Simulation summary

crystal  space group  system  theory  remark  result
CuAu<sub>3</sub>  No. 221  [111] axis strained uniaxially by -4.5%  HSE  doubtful  density of states within about 0.2 eV of the Fermi energy 0.238 states/eV per atom; mean magnitude of the group velocity on the Fermi surface 11.03 10⁵ m/s; elastic strain energy 11.02 meV per atom
CuRu<sub>2</sub>W  No. 63  -  GGA-PBEsol  -  density of states within about 0.2 eV of the Fermi energy 0.928 states/eV per atom; modulus of rigidity (Hill average) 103.0 GPa; Young's modulus (Voigt–Reuss–Hill average) 277.1 GPa; Poisson's ratio (Hill) 0.345; speed of sound (longitudinal, polycrystalline) 5.590 km/s; polycrystalline shear wave velocity 2.719 km/s
Zr2MoAu  P4/mmm  +0.75% shear strain between [100] and [001]  HSE  -  density of states within about 0.2 eV of the Fermi energy 0.611 states/eV per atom; mean magnitude of the group velocity on the Fermi surface 4.680 10⁵ m/s; elastic strain energy -0.102 meV per atom; shear component of the stress tensor 0.028 GPa
YNiAuZn  R3m  +1.5% biaxial strain in the (0001) plane  r2SCAN+SOC  -  density of states within about 0.2 eV of the Fermi energy 0.536 states/eV per atom; mean magnitude of the group velocity on the Fermi surface 5.388 10⁵ m/s; elastic strain energy 4.056 meV per atom; average in-plane stress (σ<sub>xx</sub> + σ<sub>yy</sub>)/2 (tensile > 0) 2.342 GPa
Ga<sub>2</sub>SbTe<sub>4</sub>  No. 87  -  DFT-LDA  -  density of states within about 0.2 eV of the Fermi energy 0.660 states/eV per atom
A15 HgZr<sub>3</sub>  -  -  GGA-PBEsol  -  density of states within about 0.2 eV of the Fermi energy 0.777 states/eV per atom; modulus of rigidity (Hill average) 65.88 GPa; Young's modulus (Voigt–Reuss–Hill average) 166.4 GPa; elastic tensor component C<sub>11</sub> 236.2 GPa; elastic tensor component C<sub>12</sub> 57.18 GPa; elastic tensor component C<sub>44</sub> 53.57 GPa
Bi<sub>2</sub>YLa  No. 166  -1% (10-10) biaxial strain  r²SCAN  -  density of states within about 0.2 eV of the Fermi energy 0.108 states/eV per atom; elastic strain energy 2.077 meV per atom; average in-plane stress (σ<sub>xx</sub> + σ<sub>yy</sub>)/2 (tensile > 0) -0.978 GPa
Zn<sub>5</sub>Si  No. 189  -  DFT-LDA  -  density of states within about 0.2 eV of the Fermi energy 0.281 states/eV per atom
ZrTiTe4  P2/m  at 1.5 GPa  optB88-vdW  -  density of states within about 0.2 eV of the Fermi energy 0.380 states/eV per atom
SnInSb  No. 156  -  HSEsol+SOC  -  density of states within about 0.2 eV of the Fermi energy 0.301 states/eV per atom; mean magnitude of the group velocity on the Fermi surface 10.37 10⁵ m/s
Ni<sub>3</sub>Si<sub>2</sub>  No. 166  -  GGA-PBEsol  -  density of states within about 0.2 eV of the Fermi energy 0.537 states/eV per atom
TiHf<sub>2</sub>C<sub>3</sub>  No. 139  -  BEEF-vdW  -  density of states within about 0.2 eV of the Fermi energy 0.139 states/eV per atom
InCu<sub>2</sub>Mg<sub>3</sub>  No. 123  -1.5% (001) biaxial strain  SCAN  -  density of states within about 0.2 eV of the Fermi energy 0.277 states/eV per atom
MnCo<sub>4</sub>Fe  No. 156  -  r²SCAN  -  density of states within about 0.2 eV of the Fermi energy 1.022 states/eV per atom; electron spin polarization in an energy window around E<sub>F</sub> -72.52 %; maximum local spin moment 3.481 μB
SnHf<sub>2</sub>  No. 65  -  r²SCAN  -  density of states within about 0.2 eV of the Fermi energy 0.611 states/eV per atom
NiRu<sub>2</sub>W  No. 123  -  HSE  -  density of states within about 0.2 eV of the Fermi energy 0.331 states/eV per atom; mean magnitude of the group velocity on the Fermi surface 7.192 10⁵ m/s
V<sub>2</sub>MoN  No. 12  -  mBEEF  -  density of states within about 0.2 eV of the Fermi energy 0.682 states/eV per atom; mean magnitude of the group velocity on the Fermi surface 3.904 10⁵ m/s
La<sub>2</sub>Pd<sub>2</sub>PBiO<sub>2</sub>  No. 99  at p = 5 GPa  GGA-PBEsol  -  density of states within about 0.2 eV of the Fermi energy 0.443 states/eV per atom
Sr2Ag2Al  Immm  -  TM  -  density of states within about 0.2 eV of the Fermi energy 0.545 states/eV per atom
NbCoGa2  P4/mmm  -3% uniaxial strain along [100], other dimensions held  GGA-PBEsol  -  density of states within about 0.2 eV of the Fermi energy 0.514 states/eV per atom; mean magnitude of the group velocity on the Fermi surface 3.914 10⁵ m/s; electron spin polarization in an energy window around E<sub>F</sub> 15.84 %; maximum local spin moment 0.302 μB; elastic strain energy 10.87 meV per atom; σ (uniaxial, tension positive) -8.789 GPa
Zn<sub>2</sub>NiRh  No. 123  -  r²SCAN  -  density of states within about 0.2 eV of the Fermi energy 0.340 states/eV per atom; mean magnitude of the group velocity on the Fermi surface 5.438 10⁵ m/s
GaCuNi<sub>2</sub>  No. 119  with the lattice vectors of Ni<sub>2</sub>CuAl  r²SCAN  -  density of states within about 0.2 eV of the Fermi energy 0.518 states/eV per atom; mean magnitude of the group velocity on the Fermi surface 4.987 10⁵ m/s; maximum local spin moment 0.000 μB; directionally averaged bare plasma frequency 5.714 eV; in-plane Drude plasma frequency 5.102 eV; Drude plasma energy ħω_p along the c axis 6.775 eV
Zn<sub>2</sub>AuCaSi  No. 107  -  HISS  -  density of states within about 0.2 eV of the Fermi energy 0.257 states/eV per atom
RuMnTiHf  No. 99  -  r2SCAN+rVV10  -  density of states within about 0.2 eV of the Fermi energy 0.538 states/eV per atom; mean magnitude of the group velocity on the Fermi surface 4.564 10⁵ m/s; electron spin polarization in an energy window around E<sub>F</sub> -58.40 %; maximum local spin moment 1.477 μB